Calculated properties

crystal & functional & remark & activation energy relative to the separately adsorbed reactants [eV] \\
\hline
elementary step cyclo[CCHCH(O)CHCH]* + O* -> cyclo[CCCH(O)CHCH]* + OH* on the Ru(10-11) surface & optB88-vdW//rev-vdW-DF2 & the same calculation in rev-vdW-DF2 missed its lab check; the barrier may be too low, as DFT didn't follow the whole path & 1.73 \\
the reaction N2H4* + Br* → NH2NH* + HBr* on Mo(110) & optB88-vdW//rev-vdW-DF2 & the same calculation in rev-vdW-DF2 missed its lab check; only an estimate, as no saddle converged & 1.84 \\